Simulation summary

Task: estimate the r2SCAN+rVV10 result for SiGe [Cm, monoclinic] (+2% biaxial strain in the (001) plane).
Answer: calculated minimum direct band gap 0.646 eV